First-principles data

1. cinnabar (HgS): GW (G0W0@r2SCAN) computed band gap 2.13 eV [measured: band gap 2.0 eV (red form)]
2. ZnCdC<sub>2</sub>N<sub>4</sub> (P2/m): DD-r2SCANH computed band gap 4.02 eV